DFT results

α-N4Si3, Fe_i / r2SCAN (remark: a lower state may be missing) / on-site magnetic moment of Fe in the +2 charge state, integrated over the PAW sphere: 3.59 μB / on-site magnetic moment of Fe in the +1 charge state, integrated over the PAW sphere: 2.87 μB / on-site magnetic moment of Fe in the 0 charge state, integrated over the PAW sphere: 1.96 μB / on-site magnetic moment of Fe in the -3 charge state, integrated over the PAW sphere: 1.25 μB
gaseous PPh3 / PBE0-D3(BJ) / magnitude of the dipole moment: 1.46 D / HOMO eigenvalue: -6.18 eV / computed HOMO–LUMO gap: 5.42 eV / ZPVE: 722.3 kJ/mol / S°(298 K): 516 J/(mol K) / harmonic frequency of the strongest IR band: 720 cm-1
B2_ad → 2 B_ad step on the Si-terminated (112) slab of tetragonal MoSi2 / harmonic transition-state theory on rev-vdW-DF2 (remark: this method missed its lab check on barriers; the surface itself rearranges; the barrier may be far too high, as the path may not begin at the reactant's lowest pose; only an estimate, as no saddle converged) / log10 of the forward rate constant in s⁻¹ at 200 °C: 3.1 / log10 of the forward rate constant in s⁻¹ at 300 °C: 4.9 / log10 of the forward rate constant in s⁻¹ at 400 °C: 6.1
alpha-quartz O2Si, Sb_Si, charge 0, spin 1/2, about C1 symmetry, nucleus: Si with 4 O at 1.60 to 1.63 Å, 3.08 Å from the atom with the most spin / r2SCAN on HSE06 geometries / local spin population from Voronoi analysis: 0.000 electrons
zb-AlN:Cr with Cr on 50% of cation sites, zero pressure, one Al24Cr24N48 SQS / r2SCAN (remark: not checked against measurements; an electronic state is unsure; a structure has almost no gap, so the k-mesh may be too coarse; sensitive to the k-mesh or electronic state) / energy relative to the wurtzite phase: -30.7 meV per formula unit
gas-phase reaction GeCl3(NHMe) → GeHCl3 + HN=CH2 / PBE0-D3(BJ) / magnitude of the imaginary vibrational frequency at the first-order saddle point: 800 cm-1 / C-H distance of the breaking bond at the TS: 1.839 Å / Ge-N distance of the breaking bond at the TS: 1.951 Å / R_TS(Ge-H) for bond formation: 1.693 Å
amorphous Ta2O5 with 4.7 OH/nm², reaction MoF6 → MoF5* + F* (with one of the surface's O pulled off it and onto the Mo in the product's settled form), surface cell area 1.27 nm², p = 10 Pa / transition-state theory on HSE06-D3(BJ)//r2SCAN+rVV10 (remark: r2SCAN+rVV10 missed its lab check on sticking probabilities; includes a surface proton's move; one patch of a glass that a learned potential made; the slab has a lower form; with estimated vibrations) / log k (base 10, k in s⁻¹) for the surface reaction from the adsorbed state at 250 °C: 6.7
gas-phase reaction MgI → Mg + I / a collision-limit estimate on r2SCAN-D4//PBE0-D3(BJ) (remark: not checked against measurements) / upper-bound log10 k(p→∞) at 200 °C, with k in s⁻¹: -9.7 / upper-bound log10 k(p→∞) at 300 °C, with k in s⁻¹: -5.6 / upper-bound log10 k(p→∞) at 400 °C, with k in s⁻¹: -2.7
initially bare TiN(100) with 11.2 N per nm² removed and 2 O put in place of each, 0.71 nm² surface cell / r2SCAN+rVV10 (remark: a rebuilt layer, which a real surface needn't reach) / pre-modification mean Bader charge, lifted surface Ti bonded to 5 added O: 1.84 e / Bader charge after modification (mean), lifted surface Ti bonded to 5 added O: 2.21 e
gas-phase ion-pair formation e⁻ + 1-C4F8 → CF2CFCF2CF2⁺ + F⁻ + e⁻, parent molecule: octafluoro-1-butene / ωB97M-V//ωB97X-D3(BJ) (remark: not checked against measurements) / thermodynamic threshold energy at 0 K: 10.63 eV
interstitial Hf near the interface of monoclinic HfO2(001) on amorphous SiO2, 1.1 Å into the amorphous SiO2 from interface 2, bonded to 5 O at charge +4, bonded to 6 O at charge -2, Fermi level at the VBM of monoclinic HfO2, against hcp Hf / HSE06 (remark: one site in one model; includes a wider rearrangement of the stack; the defect moves or rebonds away from this site; a hybrid's energy for a metal is a doubtful reference; not checked against measurements) / formation energy (q = +3): -10.92 eV / formation energy (q = +2): -8.45 eV / formation energy (q = +1): -3.84 eV / formation energy (q = 0): -0.20 eV / formation energy (q = -1): 5.57 eV / formation energy (q = -2): 11.06 eV
amorphous InGaZnO4 with a low mass density of 5.24 g cm⁻³, In atom (neighbours O at 2.14, 2.16, 2.19, 2.22, 2.23 and 2.36 Å; nearest metal Ga at 3.00 Å; 4.99 Å from the defect) at an O vacancy (charge +1; the missing O was bonded to 1 In and 2 Zn; nearest metals Zn at 2.1 Å, Zn at 2.2 Å, In at 2.2 Å, Zn at 3.5 Å and In at 5.0 Å) / r2SCAN (remark: a learned potential made the glass; this form is never the stable one in HSE06) / s contribution to the local spin moment in the PAW sphere: 0.010 electrons / spin-up minus spin-down p occupancy of the atom's PAW sphere: 0.004 electrons / d contribution to the atomic spin moment inside the PAW sphere: 0.001 electrons
Ga DB backed by three N atoms near the interface of Si3N4 with the polar faces of GaN, 0.6 Å into the GaN from interface 1, the Ga face, (0001), of GaN against Si3N4, total charge +1, reaction: Ga-H + H on an anion → bare Ga + H2 / HISS + transition-state theory with a kT/h prefactor (remark: one path at one site in one model; not checked against measurements) / log10 k_f (k_f in s⁻¹, ZPE-corrected) at 125 °C: 9.0 / log10 k_f (k_f in s⁻¹, ZPE-corrected) at 400 °C: 10.9 / log10 of the ZPE-corrected reverse rate constant in s⁻¹ at 125 °C: -0.3 / log10 of the ZPE-corrected reverse rate constant in s⁻¹ at 400 °C: 5.3
HfZrO4 (space group Pc), C on O's site next to F on O's site, polar orthorhombic phase, Hf and Zr in alternate (001) planes, charge -3, on the O site with 2 Hf at 2.12 to 2.24 Å and 2 Zr at 2.15 to 2.26 Å and the O site with 2 Hf at 2.04 to 2.13 Å and 1 Zr at 2.17 Å / r2SCAN / Bader charge on a single Hf atom at 1.5 Å from the defect centre: 2.49 e / Bader charge on a single O atom at 1.9 Å from the defect centre: -1.35 e / Bader charge on a single O atom at 2.0 Å from the defect centre: -1.35 e / Bader charge on a single Hf atom at 2.4 Å from the defect centre: 2.51 e / Bader charge on a single Zr atom at 2.5 Å from the defect centre: 2.04 e / Bader charge on a single O atom at 2.9 Å from the defect centre: -1.31 e
SiO2/Si(001) stack (structure 3), O atom (bonded to 2 Si at 1.63 to 1.66 Å with an angle of 145°; 2.5 Å from the defect's centre; 0.1 Å into the Si from the interface) at a regular Si-Si bond with added S (charge 0; 1.5 Å into the Si from the interface) in a stack / r2SCAN ΔSCF on HSE06 geometries (remark: atoms' shifts narrowly missed their lab check; one small model of the interface; includes this model's interface dipole) / O 1s XPS peak shift toward higher binding energy from the average position inside the amorphous SiO2 before the defect is introduced: -0.86 eV
MgO(100) (clean surface), O atom (bonded to Mo, and to Mg of the surface; O-Mo 1.72 Å, O-surface Mg 2.13 Å) of intact adsorbed MoO2Cl2, adsorption density 0.71 nm⁻² / r2SCAN on r2SCAN+rVV10 geometries (remark: a bond of the surface opens; less sure, as electrons probably drifted into a level that the hole pulls down) / final-state partial charge on O from Bader analysis, including the charge of the core hole: -0.63 e / Bader electron gain ΔN of the adsorbate in response to core ionization (overestimates the transferred charge): 0.32